Computed values

| formula | symmetry | case | functional | atomic volume [A^3/atom] |
|---|---|---|---|---|
| Fe6SiSn | P4/mmm | spins alternating (100) planes | PBEsol | 11.6 |